Computed values

formula, space group, case, theory, remark, result
TaFe2Ru9Ga6, No. 162, -, DFT-r2SCAN, -, largest local moment 3.11 μ_B; Js 0.00 T; absolute DOS spin polarization at EF 0.00 %; energy of the lowest non-ferromagnetic order relative to the ferromagnetic state -40 meV per magnetic atom
MgBe3Se4, No. 121, (102) face, r²SCAN+rVV10, -, specific surface energy 0.61 J/m^2
AgAuIn2S4, No. 121, (001) face, r²SCAN+rVV10, may be polar, specific surface energy 0.98 J/m^2
Zr2B2N, No. 166, -, DFT-PBEsol, -, smallest principal value of the phonon-limited resistivity tensor at 300 K 10.60 μΩ cm; resistivity anisotropy ρ_max/ρ_min 1.19; ρph(77 K) from Ziman's resistivity formula 0.74 μΩ cm; temperature coefficient of resistivity (TCR) due to electron-phonon scattering at 300 K 0.476 % per K; electron momentum relaxation time at 300 K (Drude model) 11.9 fs; ħω_p (PBEsol) 5.89 eV
InAlTe2, I-42d, -, HSE06+D3, -, calculated bandgap energy 1.56 eV
Be3AlTi4N7, No. 156, (01-15) face, DFT-PBEsol, -, specific surface energy 1.99 J/m^2
Ga4Bi3As, I-42m, -, DFT-r2SCAN, -, calculated bandgap energy 0.00 eV
Ga11O15N, No. 1, -, DFT-HSE06, -, total magnetic moment per atom 0.00 μ_B/atom
Tc7H, No. 148, -, DFT-r2SCAN, -, shear modulus 156 GPa; elastic modulus 401 GPa
KHg2F5, No. 14, element: F, "PET-MAD, harmonic, on a structure that the potential relaxed and DFT didn't", -, "minimum optical mode frequency at Γ from a machine-learning force field (MLFF, imaginary modes negative) 43 cm⁻¹; maximum phonon frequency at Γ from a machine-learned interatomic potential (no NAC) 374 cm⁻¹; MLIP-predicted frequency of the softest cell-doubling mode (negative for an unstable mode) 25 cm⁻¹; imaginary soft-mode frequency from an ML potential (most negative value, 0 if none) 0 cm⁻¹; maximum phonon frequency (machine-learning potential) 381 cm⁻¹; average phonon frequency from a machine-learning interatomic potential 179 cm⁻¹"
Na3BiSe3, No. 198, -, DFT-r2SCAN, -, enthalpy of formation -1.00 eV atom⁻¹
Ca6C3N2, No. 73, -, DFT-HSE06, -, V/N 19.2 Å³ per atom
BeB2CN4, No. 121, temperature: 300, "Boltzmann equation in PET-MAD, on a structure that the potential relaxed and DFT didn't", -, "orientationally averaged κph at T = 300 K from the BTE with MLIP force constants 552.63 W/mK; highest principal lattice thermal conductivity at 300 K from the Peierls–Boltzmann equation with a machine-learned force field 566.63 W/mK; smallest eigenvalue of κ_lat (ML potential, phonon BTE, T = 300 K) 524.62 W/mK; κL anisotropy (max/min) at 300 K from the phonon BTE with an ML potential 1.08; average isotopically pure lattice thermal conductivity at 300 K (BTE, machine-learning potential) 673.95 W/mK; mode-averaged relative phonon linewidth ⟨Γ/ω⟩ (MLFF + BTE, 300 K) 0.06 %"
Ta2O3Cl3, No. 47, "gap: G0W0, wavelength: 589, thickness: 500", "r²SCAN with independent particles and G0W0's gap, at 589 nm", -, refractive index at 589 nm (for photon energies below the direct gap) 1.91; optical birefringence at λ = 589 nm (provided ħω is below the direct bandgap) 0.212
YGeO2(AsO4), P21/m, (101) surface, DFT-r2SCAN, -, specific surface energy 0.83 J/m^2
LiPdH2, No. 123, -, DFT-PBEsol, -, enthalpy of formation -0.41 eV atom⁻¹
Tl12GeO4(TeO3)4, No. 217, -, DFT-HSE06, -, enthalpy of formation -0.79 eV atom⁻¹
BeNiAs2O7, No. 1, -, r²SCAN+U, -, calculated density 5.21 g/cm^3
FeSeS, Pmn21, -, r²SCAN+rVV10, -, total magnetic moment per atom 0.00 μ_B/atom
Y2PtIn8, No. 123, -, DFT-r2SCAN, -, V/N 23.8 Å³ per atom
GeP3, No. 166, -, r²SCAN+rVV10, -, "orientationally averaged coefficient of linear thermal expansion αL at 300 K from fully quasiharmonic r²SCAN calculations 12.0 ppm/K; degree of cancellation of the positive thermal expansivity contribution by negative-γ phonon modes at T = 300 K (r2SCAN meta-GGA) 2 %; Eα² at 300 K (Young's modulus E, mean linear CTE α from dispersion-corrected r2SCAN) 12.4 J/(m³ K²)"
LiBO2, No. 12, "gap: HSE06, wavelength: 589, thickness: 500", "r²SCAN with independent particles and HSE06's gap, where absorption reaches 1 per μm", "by direct transitions alone, 0.65 eV above the indirect gap", E(α = 1 μm⁻¹) 7.52 eV
CsAgCdTeSe, No. 62, -, HSE06+D3, -, calculated bandgap energy 1.06 eV
Pt5Si3, No. 55, start: r²SCAN, G0W0@r²SCAN, -, "τe at 2 eV (G₀W₀) 12.4 fs; G0W0 electron inelastic scattering length at 2 eV 7.0 nm; inelastic lifetime τ of 2 eV holes in the G0W0 approximation 11.2 fs; hole λ_inel (2 eV, G₀W₀) 2.1 nm; G0W0 electron inelastic scattering length at 5 eV 2.1 nm"
Rb2Zn3Sn2Sb6, I-43m, "temperature: 600, bands: hse06, carriers: holes, doping: 19", r²SCAN's bands fitted to HSE06's (with spin-orbit coupling), -, "band-gap energy of the bands employed, from HSE06 with spin-orbit coupling (SOC) 0.86 eV"
MgGaAlGeAs4, I-4, (121) surface, DFT-r2SCAN, -, specific surface energy 0.79 J/m^2
BeSiSb2, Pmma, -, DFT-r2SCAN, -, calculated density 4.77 g/cm^3; formation energy with respect to competing phases 37 meV/atom; E_coh 3.36 eV atom⁻¹
zinc-blende ZnS, F-43m, -, mBJ, -, calculated difference between the lowest direct gap and the fundamental band gap in mBJ 0.00 eV
BaLa4Si3O13, No. 174, -, DFT-r2SCAN, -, calculated density 5.38 g/cm^3; formation energy with respect to competing phases 6 meV/atom; E_coh 6.81 eV atom⁻¹
TaNbB4, No. 191, -, DFT-r2SCAN, -, calculated density 9.57 g/cm^3; formation energy with respect to competing phases 34 meV/atom; E_coh 7.25 eV atom⁻¹; total density of states (TDOS) at EF 0.32 per eV per atom
Sc2OsB2, Cmmm, -, DFT-r2SCAN, -, V/N 12.8 Å³ per atom
Ti3VB4CO, No. 160, -, DFT-r2SCAN, -, "r2SCAN electron-phonon resistivity at 300 K in the lowest-resistivity direction 22.90 μΩ cm; ratio of the largest to the smallest principal resistivity calculated with r2SCAN 7.10; ρph(77 K) from Ziman's resistivity formula 1.49 μΩ cm; temperature coefficient of the phonon-limited resistivity at 300 K in r2SCAN 0.471 % per K; electron transport lifetime τtr at 300 K (Drude model, r2SCAN) 15.6 fs; intraband plasma energy at the r2SCAN level 3.13 eV"